DFT results

When Cd$_{2}$Ti$_{3}$O$_{8}$ (No. 12) is calculated with r2SCAN, the Cd 4d PDOS per atom integrated over occupied states is 9.9, the mean energy of the filled cadmium 4d states measured from the valence band edge is -6.21 eV, the Ti 3d PDOS per atom integrated over occupied states is 1.9, the mean energy of the filled titanium 3d states measured from the valence band edge is -3.07 eV, the O 2p PDOS per atom integrated over occupied states is 5.0 and the mean energy of the filled oxygen 2p states measured from the valence band edge is -2.25 eV.
We ran r2SCAN on La$_{3}$GaSi (No. 11) and found that its La 5d PDOS per atom integrated over occupied states is 2.2, its occupied La 5d band center relative to the Fermi level is -1.54 eV, its La 4f PDOS per atom integrated over occupied states is 0.1, its occupied La 4f band center relative to the Fermi level is -1.08 eV, its Ga 4s PDOS per atom integrated over occupied states is 1.2 and its occupied Ga 4s band center relative to the Fermi level is -5.88 eV.
When RbPbYO$_{3}$ (No. 11) is calculated with r2SCAN+rVV10, the Y 4d PDOS per atom integrated over occupied states is 1.2, the mean energy of the filled yttrium 4d states measured from the valence band edge is -2.10 eV, the O 2p PDOS per atom integrated over occupied states is 5.0 and the mean energy of the filled oxygen 2p states measured from the valence band edge is -1.62 eV.
We ran r2SCAN on InZr4SiC2 (P-6m2, hexagonal) and found that its Zr 4d PDOS per atom integrated over occupied states is 2.9, its occupied Zr 4d band center relative to the Fermi level is -2.61 eV, its In 5s PDOS per atom integrated over occupied states is 1.2, its occupied In 5s band center relative to the Fermi level is -5.25 eV, its In 5p PDOS per atom integrated over occupied states is 2.2 and its occupied In 5p band center relative to the Fermi level is -2.27 eV.
When CaIn$_{2}$S$_{4}$ (No. 63) is calculated with r2SCAN, the In 5s PDOS per atom integrated over occupied states is 0.9, the mean energy of the filled indium 5s states measured from the valence band edge is -5.82 eV, the In 5p PDOS per atom integrated over occupied states is 1.5, the S 3p PDOS per atom integrated over occupied states is 4.9 and the mean energy of the filled sulfur 3p states measured from the valence band edge is -1.86 eV.
We ran r2SCAN+U on Ag$_{2}$FeAlO$_{4}$ (No. 164) and found that its O 2p PDOS per atom integrated over occupied states is 5.2 and its mean energy of the filled oxygen 2p states measured from the valence band edge is -3.70 eV.
We ran r2SCAN on CaBi$_{2}$NbO$_{8}$ (No. 65) and found that its O 2p PDOS per atom integrated over occupied states is 5.0 and its occupied O 2p band center relative to the Fermi level is -3.45 eV.
When La$_{2}$Cu$_{3}$Ge$_{5}$ (No. 72) is calculated with r2SCAN, the La 5d PDOS per atom integrated over occupied states is 2.2, the occupied La 5d band center relative to the Fermi level is -3.27 eV, the La 4f PDOS per atom integrated over occupied states is 0.2, the occupied La 4f band center relative to the Fermi level is -1.82 eV, the Cu 3d PDOS per atom integrated over occupied states is 9.7 and the occupied Cu 3d band center relative to the Fermi level is -3.80 eV.
We ran r2SCAN+rVV10 on Tl$_{3}$Sc$_{2}$CrSe$_{6}$ (No. 12) and found that its Se 4p PDOS per atom integrated over occupied states is 4.7 and its mean energy of the filled selenium 4p states measured from the valence band edge is -3.17 eV.
We ran r2SCAN+rVV10 on K7Pt4(CN)16·6H2O (P-1) and found that its O 2p PDOS per atom integrated over occupied states is 5.0, its occupied O 2p band center relative to the Fermi level is -4.45 eV, its N 2p PDOS per atom integrated over occupied states is 3.6, its occupied N 2p band center relative to the Fermi level is -3.56 eV, its H 1s PDOS per atom integrated over occupied states is 0.4 and its occupied H 1s band center relative to the Fermi level is -7.67 eV.
When C$_{15}$H$_{15}$NO$_{8}$ (No. 2) is calculated with r2SCAN+rVV10, the C 2p PDOS per atom integrated over occupied states is 2.6, the mean energy of the filled carbon 2p states measured from the valence band edge is -4.98 eV, the H 1s PDOS per atom integrated over occupied states is 0.7, the mean energy of the filled hydrogen 1s states measured from the valence band edge is -5.35 eV, the O 2p PDOS per atom integrated over occupied states is 4.4 and the mean energy of the filled oxygen 2p states measured from the valence band edge is -3.87 eV.
We ran r2SCAN+U on HfTaMoO$_{6}$ (No. 163) and found that its Hf 5d PDOS per atom integrated over occupied states is 1.7, its mean energy of the filled hafnium 5d states measured from the valence band edge is -4.33 eV, its Ta 5d PDOS per atom integrated over occupied states is 2.3, its mean energy of the filled tantalum 5d states measured from the valence band edge is -4.78 eV, its Mo 4d PDOS per atom integrated over occupied states is 4.0 and its mean energy of the filled molybdenum 4d states measured from the valence band edge is -2.35 eV.
We ran r2SCAN on In3PO4 (P63) and found that its O 2p PDOS per atom integrated over occupied states is 4.9 and its mean energy of the filled oxygen 2p states measured from the valence band edge is -5.54 eV.
We ran r2SCAN+U+rVV10 on Fe$_{2}$AsI$_{8}$ (No. 8) and found that its Fe 3d PDOS per atom integrated over occupied states is 6.2, its mean energy of the filled iron 3d states measured from the valence band edge is -4.79 eV, its As 4s PDOS per atom integrated over occupied states is 2.0, its mean energy of the filled arsenic 4s states measured from the valence band edge is -10.41 eV, its As 4p PDOS per atom integrated over occupied states is 2.7 and its I 5p PDOS per atom integrated over occupied states is 5.3.
When CuMgInF6 (P42nm) is calculated with r2SCAN, the Cu 3d PDOS per atom integrated over occupied states is 9.8, the occupied Cu 3d band center relative to the Fermi level is -0.47 eV, the In 5s PDOS per atom integrated over occupied states is 0.4, the occupied In 5s band center relative to the Fermi level is -9.45 eV, the In 5p PDOS per atom integrated over occupied states is 0.5 and the occupied In 5p band center relative to the Fermi level is -7.91 eV.
When ordered MgIn$_{0.5}$Al$_{0.5}$F$_{4}$ (No. 12) is calculated with r2SCAN, the F 2p PDOS per atom integrated over occupied states is 5.7 and the mean energy of the filled fluorine 2p states measured from the valence band edge is -4.43 eV.